Simulation summary

NaPd2H (space group Fd-3m) | optB88-vdW | softest optical mode frequency at q = 0 (negative if unstable): 15.55 1/cm
SnSTe (space group C2/m) | rev-vdW-DF2 | softest optical mode frequency at q = 0 (negative if unstable): 52.02 1/cm